First-principles data

1. bixbyite In2O3, palladium dopant on an indium site (Pd_In), +1 charge state, on the S6 indium site: DFT-r2SCAN radial distance R of the 6 nearest O atoms from Pd 2.04 Å, k_stretch(Pd–O) for the 6 nearest O atoms 7.6 eV/Å²